Computed values

Compound & Space group & System & Functional & Remark & Result \\
\hline
Bi$_{4}$PO$_{4}$I & C2/m & +2% biaxial strain in the (010) plane, other dimensions held & PBEsol & doubtful & orientationally averaged effective hole mass (harmonic average) 0.519 m₀ \\
Mg$_{2}$SnSe$_{3}$ & P$\bar{3}$m1 & - & PBE & - & calculated minimum vertical band gap 0.888 eV \\